According to B3LYP-D4/C-PCM, the second intermediate in the aqueous cleavage of the Si-Si bond of Si(OH)3-Si(SiH3)2GeH3 (a cluster model of SiGe) by HF (3 further explicit waters, etchant at 1 mol/L, associative path; at this point: with the bond broken and a new group on the center) has a Si-Si distance (bond to the leaving group) of 4.299 Å, a Si-F distance (new bond) of 1.606 Å and an angle between the new bond and the bond to the leaving group of 125 degrees.
At the optB88-vdW//rev-vdW-DF2 level, the reaction SiF2CH3* → SiFCH3* + F* on Si/Ti-terminated C54-TiSi2(131) (axes a < b < c) (remark: the same calculation in rev-vdW-DF2 missed its lab check; a reactant or product has no intact minimum; further bonds break past the saddle) shows an activation barrier from the adsorbed reactant of 0.02 eV.
At the HISS + one-dimensional multiphonon theory with HSE06 coupling level, a lithium dopant on a magnesium site (LiMg) in rock salt MgO (total magnetic moment 1 μB for q = 0 and 0 μB for q = -1) (remark: from an extrapolated curve; near or past the s-wave limit, so it only shows fast capture; such values missed their lab check badly, and real capture can be far faster) shows a direct multiphonon capture cross-section at 300 K (hole capture at charge -1) of 2.4e-13 cm².
At the RPBE on r2SCAN geometries level, a knocked-on silicon atom in N4 Si3 (β-Si$_{3}$N$_{4}$ crystal structure, CN = 4 (N), 182-atom box at 0 K, knocked ca. 3° off [0001], 31° from a direct hit on a bonded neighbour, Si atom 2.9 Å downrange at a lateral offset of 0.1 Å, single run with E$_{PKA}$ = 106 eV) (remark: not checked against measurements) shows an energy stored in the relaxed damage of 17.47 eV.
At the r2SCAN level, an isolated 1.14 nm thick (110) slab of tetragonal Si2 W1 (I4/mmm, tetragonal) (thickness: 5 atomic layers, top-side adsorbate: ordered F at 5.6 atoms/nm², temperature: 300 K, transport direction: [1$\bar{1}$0]) (remark: not checked against measurements; magnetic here, unlike the bulk, perhaps spuriously; functionals differ widely on its moments) shows a ballistic conductance per width (Fermi level shifted by -0.2 eV) of 4.69 G₀/nm, a ballistic conductance per width (Fermi level shifted by -0.1 eV) of 6.25 G₀/nm, a ballistic conductance per width (Fermi level shifted by +0.1 eV) of 5.19 G₀/nm and a ballistic conductance per width (Fermi level shifted by +0.2 eV) of 5.23 G₀/nm.
At the rev-vdW-DF2 level, an ordered monolayer of the phosphonic acid C10H6F17O3P (R-PO(OH)2 → RPO3H* + H*, R = 1H,1H,2H,2H-perfluorodecyl, H* on a surface anion) on bare rutile GeO2(110) (2.8 molecules per nm², 1 per cell) (remark: not checked against measurements; sensitive to the slab's thickness) shows a reaction energy per molecule (from the uncoated surface and the gas, negative if favourable) of -3.60 eV and a reaction energy per area (from the uncoated surface and the gas, negative if favourable) of -10.1 eV/nm².
According to HSE06, an yttrium dopant on a germanium site (YGe) in triclinic Ge4 S3 Se1 (P$\bar{1}$, triclinic) (ordered alloy, Wyckoff site 2i with 3 S neighbors at an average distance of 2.44 Å, chemical potentials of the pure elements) (remark: a hybrid suits this metal reservoir poorly; not checked against measurements) has a formation energy with Fermi level in mid gap of -3.91 eV, a most stable charge with Fermi level in mid gap of 1 e and a formation energy with Fermi level at valence band top (charge +1) of -4.73 eV.
According to r2SCAN, an O atom (bonded to 3 Ga; 2.43 Å from the defect) at an O vacancy holding one H (charge +1; as H on metal; the missing O was bonded to 3 Ga; nearest metals Ga at 1.7 Å, Ga at 2.3 Å, Ga at 2.5 Å, Ga at 2.9 Å and Ga at 3.3 Å) in amorphous Ga-Zn-O with Ga:Zn = 5:1 (remark: not checked against measurements; a learned potential made the glass; without the cell's charged background, about 0.2 eV higher per unit of positive charge; with the core hole its sign may differ) has an initial-state O 1s binding-energy shift (relative to its element's mean in the defect-free film) of -0.34 eV and an initial-state O 1s binding-energy shift (relative to the same atom without the defect) of 0.18 eV.
At the r2SCAN on r2SCAN+rVV10 geometries level, one HF molecule in glassy GeSe$_{2}$ (at one supercell's bottleneck, with a closest H–Se contact of 2.05 Å and its centre 2.07 Å from the nearest atom of the empty host) (remark: not checked against measurements; a learned potential made the glass; a lower path may be missing) shows a barrier to permeation (highest point of the easiest path through the glass, relative to the free gas) of 0.29 eV and a barrier to diffusion (highest point of the easiest path through the glass, relative to the lowest site) of 0.63 eV.
According to rev-vdW-DF2, Ta(CH$_{3}$)(NH)Cl$_{2}$(ads) → Ta(CH$_{3}$)Cl$_{2}$(ads) + NH(ads) on ε-TaN(10$\bar{1}$1) (N termination) (remark: this method missed its lab check; the saddle has no imaginary mode on a rigid slab; the barrier may be far too high, as the path may not begin at the reactant's lowest pose) has an activation barrier from the adsorbed reactant of 0.72 eV.
According to HISS, an As vacancy near the interface of Al2O3 on In0.5Ga0.5As(110) (0.6 Å into the In0.5Ga0.5As from interface 1, the upper (110) face of In0.5Ga0.5As against Al2O3, at a site bonded to 1 Al + 2 Ga + 1 In) (remark: one site in one model; one charge is only metastable; the same calculation in HSE06 missed its lab check) has a transition level above valence band of In0.5Ga0.5As (+3/+1) of -0.09 eV and a transition level above valence band of In0.5Ga0.5As (+2/+1) of -0.28 eV.
At the HSE06 level, a nitrogen–zinc defect pair (NO–ZnIn) in cubic In$_{2}$O$_{3}$ (charge +1, spin 1/2, on the In site with 6 O at a mean 2.19 Å, about C1 symmetry, nucleus: In with 5 O at 2.09 to 2.19 Å, 3.44 Å from the atom with the most spin) shows a quadrupole coupling eQVzz/h of ¹¹⁵In of 299 MHz, a field-gradient asymmetry η of 0.27, a net spin on the atom (in its Voronoi cell) of 0.001 electrons and a net d spin on the atom (in its PAW sphere) of 0.001 electrons.
According to rev-vdW-DF2, Ni(tmeda)(CH3)Cl adsorbed on Al-terminated Ni2Al3(10-11) (tmeda: tetramethylethylenediamine) (remark: this method missed its lab check; a bond is so stretched that an adsorbate may be little more than its pieces) has a formation energy (against Ni(s), CH4(g), NH3(g), HCl(g) and H2(g)) of 2.29 eV.
At the r2SCAN molecular dynamics level, one impact of a neutral 50 eV Ar atom on low-cristobalite SiO$_{2}$(101) carrying 4.9 non-geminal silanols per nm², with 2.5 HCl per nm² added (incident along the normal, on a line that passes 1.64 Å from O 0.3 Å below the top and 1.97 Å from H at the top, slab at 0 K, depths below the host's highest atom, negative above it) (remark: one trajectory, not a mean) shows a gain in potential energy (at 26.1 fs) of 4.24 eV, a gain in potential energy (at 30.5 fs) of 5.43 eV, a gain in potential energy (at 40.1 fs) of 22.18 eV, a gain in potential energy (at 49.9 fs) of 18.56 eV, a gain in potential energy (at 106.9 fs) of 28.83 eV and a gain in potential energy (at 285.9 fs) of 18.69 eV.
At the DD-PBE0 on HSE06 geometries level, a chlorine–magnesium defect pair (ClO–MgGa) in β-Ga$_{2}$O$_{3}$ (charge +1, spin 1/2, on the O site with 3 Ga at a mean 1.91 Å and the Ga site with 6 O at a mean 2.00 Å, about C1 symmetry, nucleus: Ga with 6 O at 1.93 to 2.09 Å, 2.09 Å from the atom with the most spin) (remark: the isotropic part lacks core polarization) shows an isotropic ⁶⁹Ga hyperfine coupling a of -40.8 MHz and an axial ⁶⁹Ga hyperfine coupling b (A∥ = a + 2b) of -0.37 MHz.
At the HSE06 level, a vanadium dopant on a silicon site paired with a carbon self-interstitial in 4H-SiC (4H, Si(k) site, q = 0, S = 1/2, approx. Cs symmetry) shows a net spin on all the C atoms of 0.12 electrons, a net spin on all the Si atoms of 0.11 electrons and a net spin on all the V atoms of 0.77 electrons.
According to rev-vdW-DF2, SiH$_{3}$N(CH$_{3}$)$_{2}$(ads) → SiH$_{2}$N(CH$_{3}$)$_{2}$(ads) + H(ads) on NbSi$_{2}$(10$\bar{1}$2) (Si termination, Br precoverage 6.5 nm⁻²) (surface cell area 1.53 nm²) (remark: the surface itself rearranges; the layer rearranges into a higher form than its reference, and a lower one may exist; getting through the layer probably has a higher barrier) has a Si-H distance in the transition state (breaking bond) of 2.06 Å, a magnitude of the transition state's imaginary frequency (rigid slab) of 180 cm-1, a net Bader charge on the adsorbate in the transition state of -0.61 e and a zero-point correction to the forward barrier of -0.01 eV.
According to r2SCAN, an O atom (bonded to 1 In and 2 Ga; 3.17 Å from the defect) at an O vacancy (charge 0; the missing O was bonded to 3 Ga; nearest metals Ga at 1.5 Å, In at 2.2 Å, Ga at 2.8 Å, Ga at 2.9 Å and Ga at 3.4 Å) in amorphous In-Ga-O with In:Ga = 1:2 (remark: not checked against measurements; a learned potential made the glass; with the core hole its sign may differ) has an initial-state O 1s binding-energy shift (relative to its element's mean in the defect-free film) of -0.27 eV and an initial-state O 1s binding-energy shift (relative to the same atom without the defect) of -0.42 eV.
According to r2SCAN+rVV10, a phosphorus interstitial (P$_\text{i}$) in stibnite Sb$_{2}$S$_{3}$ has a Bader charge of the P atom (defect charge +5) of 1.62 e, a Bader charge of the P atom (defect charge +3) of 0.90 e, a Bader charge of the P atom (defect charge +1) of 0.55 e, a Bader charge of the P atom (defect charge -1) of -0.07 e and a Bader charge of the P atom (defect charge -3) of -0.18 e.
According to LAK on r2SCAN geometries, Be-doped AlAs (F-43m, 6.8×10²⁰ cm⁻³, 3.12% of Al sites substituted) (periodic charge-neutral doping, pristine r2SCAN lattice constants, SOC not included) (remark: not checked against measurements) has a Fermi level below the valence band edge (undoped host with as many holes in jellium) of 0.146 eV.
At the r2SCAN on HSE06 geometries level, Ca on Y's site next to Zr on Y's site in cubic Y2O3 (Ia-3) (charge +1, spin 1/2, on the Y site with 6 O at a mean 2.28 Å and the Y site with 6 O at a mean 2.28 Å, about C1 symmetry) shows a net spin on all the Ca atoms of 0.00 electrons, a net spin on all the O atoms of 1.03 electrons, a net spin on all the Y atoms of -0.03 electrons and a net spin on all the Zr atoms of 0.00 electrons.
According to r2SCAN+rVV10, a gain peak (mostly the bend of CH bonded to two C) in the infrared difference spectrum (after less before, reacting groups only, field normal to the surface, 20 cm-1 line width) of the step Si-H* + CoCp2 → Si-C5H5* + CoH(C5H5) on hydrogen-terminated silicon (100)-(2×1) with one hydrogen atom at each end of every dimer (cell area 1.2 nm²) (remark: not checked against measurements; the product may have lower forms) has an infrared intensity gained (per cell, as that of one line of the same height) of 1.5 km/mol.
According to HSE06, F on O's site next to N on O's site in HfZrO4 (Pc) (polar orthorhombic phase, Hf and Zr in alternate (001) planes, charge +1, spin 1/2, on the O site with 1 Hf and 2 Zr at a mean 2.11 Å and the O site with 2 Hf and 1 Zr at a mean 2.11 Å, about C1 symmetry, nucleus: O with 2 Zr at 2.03 to 2.14 Å and 1 Hf at 2.14 Å, 2.82 Å from the atom with the most spin) (remark: this charge is never the stable one) has a principal ¹⁷O hyperfine value (smallest in size) of -5.24 MHz, a principal ¹⁷O hyperfine value (middle in size) of -5.34 MHz, a principal ¹⁷O hyperfine value (largest in size) of -17.4 MHz and a core-polarization part of the isotropic ¹⁷O hyperfine coupling of 3.10 MHz.
According to r2SCAN on HSE06 geometries, an aluminum–nitrogen defect pair (AlZr–NO) in monoclinic ZrO$_{2}$ (P2$_{1}$/c, monoclinic) (charge +1, spin 1/2, on the O site with 3 Zr at a mean 2.09 Å, about C1 symmetry, nucleus: Zr with 7 O at 2.01 to 2.37 Å, 2.97 Å from the atom with the most spin) (remark: this charge is never the stable one; the isotropic part lacks core polarization; in a test radical the isotropic part was over 25% off the all-electron value) has an axial ⁹¹Zr hyperfine coupling b (A∥ = a + 2b) of -1.82 MHz.